Computed values

We ran B2GP-PLYP-D3(BJ)//ωB97X-D3(BJ) on dissociative electron attachment to gas-phase ZnHCl yielding Cl⁻ and ZnH (remark: not checked against measurements) and found that its thermochemical onset at 0 K is 1.06 eV.
When the gas-phase EI fragmentation IrFCl3 + e⁻ → [IrCl3]⁺ + F + 2e⁻ is calculated with PBE0-D3(BJ)//ωB97X-D3(BJ) (remark: not checked against measurements; a ground state's spin is unsure), the thermochemical onset at 0 K is 12.55 eV.
We ran PBE0-D3(BJ)//ωB97X-D3(BJ) on the gas-phase dissociative electron attachment e⁻ + RhCp(C2H4) → Rh(C2H4) + Cp⁻ (remark: not checked against measurements) and found that its thermochemical onset at 0 K is 1.40 eV.
When the reaction C$_{2}$H$_{5}$Br(g) + e⁻ → CH$_{2}$Br⁺(g) + CH$_{3}$(g) + 2e⁻ (parent molecule: bromoethane) is calculated with r²SCAN-D4//ωB97X-D3(BJ), the thermochemical onset at 0 K is 12.25 eV.
We ran r²SCAN-D4//ωB97X-D3(BJ) on the gas-phase dissociative electron attachment e⁻ + Ir(EtCp)(C2H4)2 → Ir(C2H4)2⁻ + EtCp (remark: not checked against measurements) and found that its thermochemical onset at 0 K is 2.77 eV.
When the gas-phase dissociative electron attachment e⁻ + GaMe(SMe) → GaMe + SMe⁻ is calculated with ωB97M-V//ωB97X-D3(BJ) (remark: not checked against measurements), the thermochemical onset at 0 K is -0.06 eV.
We ran ωB97M-V//ωB97X-D3(BJ) on the gas-phase dissociative ionization e⁻ + ZnCl(NC4H8) → Zn(NC4H8)⁺ + Cl + 2 e⁻ (ligand: pyrrolidino) (remark: not checked against measurements) and found that its thermochemical onset at 0 K is 11.63 eV.
When the gas-phase dissociative electron attachment e⁻ + AlH(NEtMe) → Al(NEtMe) + H⁻ is calculated with r²SCAN-D4//ωB97X-D3(BJ) (remark: not checked against measurements), the thermochemical onset at 0 K is 1.31 eV.